Compound & Symmetry & Functional & Remark & Alloy formation enthalpy from the C2/m parent compounds Ba₂CaTaO₆ and Sr₂CaTaO₆ [meV atom⁻¹] \\
\hline
TaCaSrBaO₆ & Cm & TPSS & doubtful: it includes the strain energy of another functional's geometry & 4.691 \\